hexagonal TlSe (#194), (101̄0) surface, thickness t = 9.0 Å
functional: PBE+D3(BJ)
remark: doubtful: it includes the strain energy of another functional's geometry
γ_surf: 0.25 J m-2

tetragonal Co₂NiSi₆ (#139), (1 0 1) surface, thickness t = 7.4 Å
functional: PET-OMat-S (machine-learned potential)
γ_surf: 1.56 J m-2

rhombohedral IrPd (#166), (112̄0) surface, thickness t = 5.4 Å
functional: DFT (r2SCAN)
remark: doubtful: it includes the strain energy of another functional's geometry
γ_surf: 2.36 J m-2

orthorhombic Ti₂PtPdSi₂ (#31), (1 0 0) surface, thickness t = 7.6 Å
functional: DFT (PBE)
γ_surf: 2.21 J m-2